{"formula": "τ-manganese aluminum", "sg": "P4/mmm", "case": "zirconium at the aluminum position (Zr_Al), 1 in every 16 substituted", "xc": "r²SCAN", "unit-cell parameter a [Å]": 2.765, "cell length c [Å]": 3.569, "average of the 12 shortest interatomic distances from the doping site [Å]": 2.744, "per-atom volume change ΔV/V0 [%]": 1.793}
{"formula": "CdHg2ZnS4", "sg": "P3m1", "xc": "r²SCAN", "unit-cell parameter a [Å]": 4.071, "cell length c [Å]": 13.48}
{"formula": "HgZnSeTe", "sg": "P-4m2", "case": "Au substituting for Zn (next to 4 Se), 1 in 8", "xc": "r²SCAN", "unit-cell parameter a [Å]": 4.360, "cell length c [Å]": 12.19, "average of the 4 shortest interatomic distances from the doping site [Å]": 2.596, "per-atom volume change ΔV/V0 [%]": 0.634}
{"formula": "CaLaPd5P2", "sg": "P4/mmm", "case": "Ba substituting for Ca, 1 in 4", "xc": "r²SCAN", "unit-cell parameter a [Å]": 4.254, "cell length c [Å]": 8.796, "average of the 12 shortest interatomic distances from the doping site [Å]": 3.058, "per-atom volume change ΔV/V0 [%]": 2.090}
{"formula": "Pt9NiSi5", "sg": "I-4m2", "xc": "GGA-PBEsol", "unit-cell parameter a [Å]": 3.922, "cell length c [Å]": 29.25}
{"formula": "Ca2MgPd3Sb4", "sg": "P-4m2", "xc": "r²SCAN", "unit-cell parameter a [Å]": 4.412, "cell length c [Å]": 11.90}
{"formula": "A15 trimolybdenum silicide", "case": "niobium at the silicon position (Nb_Si), 1 in every 8 substituted", "xc": "r²SCAN", "unit-cell parameter a [Å]": 4.914, "average of the 12 shortest interatomic distances from the doping site [Å]": 2.801, "per-atom volume change ΔV/V0 [%]": 1.776}
{"formula": "Au3Sn4", "sg": "C2/m", "xc": "GGA-PBEsol", "unit-cell parameter a [Å]": 7.835, "b-axis lattice constant [Å]": 4.529, "cell length c [Å]": 9.654, "mass per unit volume [g/cc]": 10.74, "mean nearest-neighbor separation [Å]": 2.797, "angle β between the conventional lattice vectors a and c [deg]": 105.8}
{"formula": "W3Mo3Al2", "sg": "R32", "case": "gallium at the aluminum position (Ga_Al), 1 in every 8 substituted", "xc": "r²SCAN", "unit-cell parameter a [Å]": 7.012, "cell length c [Å]": 8.590, "average of the 12 shortest interatomic distances from the doping site [Å]": 2.773, "per-atom volume change ΔV/V0 [%]": -0.051}
{"formula": "2H-molybdenum diselenide", "sg": "P63/mmc", "case": "yttrium at the molybdenum position (Y_Mo), 1 in every 8 substituted", "xc": "r2SCAN+D3(BJ)", "unit-cell parameter a [Å]": 3.384, "cell length c [Å]": 12.94, "average of the 6 shortest interatomic distances from the doping site [Å]": 2.710, "per-atom volume change ΔV/V0 [%]": 4.493}
{"formula": "Ru7Rh", "sg": "P-6m2", "xc": "r²SCAN", "unit-cell parameter a [Å]": 2.706, "cell length c [Å]": 17.13}
{"formula": "MgYRh", "sg": "P-62m", "xc": "r²SCAN", "unit-cell parameter a [Å]": 7.282, "cell length c [Å]": 4.032, "mass per unit volume [g/cc]": 5.814, "mean nearest-neighbor separation [Å]": 2.811, "shortest interatomic distance d_min [Å]": 2.681}